First-principles data

[DFT-HSE06] MgCu4P2 (P4_2/mnm) (remark: doubtful: it includes the strain energy of another functional's geometry): ΔH_f = -0.3 eV/atom
[DFT-r2SCAN] Hf3ZrC2N2 (C2/m): ΔH_f = -1.6 eV/atom
[rev-vdW-DF2] TaMo3Se2S4Te2 (Cm) (remark: doubtful: it includes the strain energy of another functional's geometry): ΔH_f = -0.8 eV/atom
[r2SCAN+SOC] Ba2SrMg (P4mm) (remark: doubtful: it includes the strain energy of another functional's geometry): ΔH_f = 0.0 eV/atom
[DFT (LDA)] SrGe2P2 (R-3m) (remark: doubtful: it includes the strain energy of another functional's geometry): ΔH_f = -0.5 eV/atom
[DFT-PBEsol] SrMgPt2Si2 (P-3m1): ΔH_f = -0.9 eV/atom
[DFT-r2SCAN] CaAu5Ga2 (Immm): ΔH_f = -0.4 eV/atom
[DFT-r2SCAN] Ag2HgSnS4 (Pmn2_1): ΔH_f = -0.3 eV/atom
[MACE-MPA-0 (machine-learned potential)] CeNi2As2 (P4/nmm): ΔH_f = -0.8 eV/atom
[DFT-PBEsol] Sc2CS (P63/mmc): ΔH_f = -1.4 eV/atom
[r2SCAN+SOC] TaAuAl (P4/nmm): ΔH_f = -0.3 eV/atom
[DFT-PBEsol] GaAlSb2 (Pmn21): ΔH_f = -0.1 eV/atom